crystal  symmetry  case  functional  remark  result
HfPt5Be  P4/mmm  -  r2SCAN  -  calculated density 18.33 g cm⁻³; signed distance to the hull of all other phases (positive above) 30 meV per atom; cohesive energy per atom 6.39 eV atom⁻¹; density of states at the Fermi energy 0.52 per eV per atom
PtSc2Ge6  Cmmm, no. 65  (130) surface  r2SCAN  -  E_surf 0.97 J m-2
Co3VSi4  R3, no. 146  -  r2SCAN  -  net magnetization 0.00 Bohr magnetons per atom
V2U2CuKO12  P21/c, no. 14  -  r2SCANh  -  volume per atom 18.1 A^3/atom
FeMnSi2  P21, no. 4  (021) surface  r2SCAN  -  E_surf 1.91 J m-2
Mg2Ca7Te4Se5  Imm2, no. 44  -  r2SCAN  -  calculated minimum direct band gap 2.01 eV
ZnScGaTiO6  P-1  -  r2SCAN  -  clamped-ion dielectric permittivity ε(∞) 4.36; frequency of the lowest-lying optic mode at the zone centre 96 cm⁻¹; max. Gamma-point phonon frequency (incl. LO/TO splitting) 804 cm⁻¹
Zn3Ge5Re4O6N10  R3m, no. 160  (10-14) surface  r2SCAN  may be polar  E_surf 1.52 J m-2